We ran r2SCAN on the Li_{Sc} defect in wolframite-type scandium niobate (P2/c) (1 out of 8) and found that its net spin moment of the cell is 2 μB and its largest spin moment on one atom is 0.667 μB. When the neutral V_{Ga} defect (site 2 of 3) in monoclinic Ga3Al2N2P3 (Cm) (30-site supercell) is calculated with PBEsol (remark: doubtful), the net spin moment of the cell is 0.324 μB and the largest spin moment on one atom is 0.038 μB. When the As_{C} defect (next to 3 H) in monoclinic H6NC2OCl (P21/m) (1 out of 8) is calculated with TASK, the net spin moment of the cell is 0.995 μB and the largest spin moment on one atom is 0.304 μB. We ran r2SCAN on the Mn_{Ge} defect in alpha-quartz germanium dioxide (1 out of 9) and found that its net spin moment of the cell is 3 μB and its largest spin moment on one atom is 2.424 μB. When the neutral Fe_{Pt} defect in tetragonal FeCo2PtN (P4/mmm) (30-site supercell) is calculated with HISS, the net spin moment of the cell is 44.66 μB and the largest spin moment on one atom is 3.256 μB. We ran LDA on the Sb_{Zn} defect (4-fold site) in orthorhombic Zn3Ga2Si3N8 (Cmm2) (1 out of 6) (remark: doubtful) and found that its net spin moment of the cell is 0.000 μB and its largest spin moment on one atom is 0.000 μB. When the Sr_{Rb} defect in triclinic RbCN5O2 (P1) (1 out of 4) is calculated with PBEsol (remark: doubtful: it relaxed to a cell whose proportions differ from the given one's by over 8%), the net spin moment of the cell is 1 μB and the largest spin moment on one atom is 0.124 μB. When the neutral V_{As} defect (site 6 of 6) in orthorhombic In2Ga5As6Sb (Imm2) (28-site supercell) is calculated with SOGGA (remark: doubtful), the net spin moment of the cell is 0.419 μB and the largest spin moment on one atom is 0.039 μB. When Mg substituting for Zr in reidite (ZrSiO4) (I41/a) (1 in 8) is calculated with PBEsol, the net spin moment of the cell is 1.999 μB and the largest spin moment on one atom is 0.144 μB. When the Na_{Mg} defect (5-fold site) in tetragonal magnesium boron nitride (P4/mmm) (1 out of 24) is calculated with r2SCAN+rVV10 (remark: doubtful), the net spin moment of the cell is 0.331 μB and the largest spin moment on one atom is 0.186 μB. We ran HLE17 on the neutral V_{P} defect in orthorhombic Al4P2AsSb (Amm2) (48-site supercell) (remark: doubtful) and found that its net spin moment of the cell is 1.027 μB. When the Hf_{Ag} defect in tetragonal silver indium telluride (I-42d) (1 out of 10) is calculated with DD-r2SCANH (remark: doubtful: the k-mesh, or the interpolation on it, may be too coarse), the net spin moment of the cell is 1 μB and the largest spin moment on one atom is 0.496 μB. When the Re_{Sc} defect in 2H-ScCuO2 (12.5% Re doping) is calculated with TASK, the net spin moment of the cell is 2 μB and the largest spin moment on one atom is 1.738 μB. We ran r2SCAN on the neutral In_{Cr} defect in rhombohedral InCrO3 (R-3) (40-site supercell) and found that its net spin moment of the cell is 21 μB and its largest spin moment on one atom is 2.595 μB. We ran TM on the Ba_{Rb} defect in tetragonal Rb2VF4 (I4/mmm) (1 out of 8) (remark: doubtful) and found that its net spin moment of the cell is 0.003 μB and its largest spin moment on one atom is 2.634 μB. When the Sb_{Ge} defect in monoclinic potassium germyl (Pm) (1 out of 6) is calculated with r2SCAN, the net spin moment of the cell is 1 μB and the largest spin moment on one atom is 0.109 μB.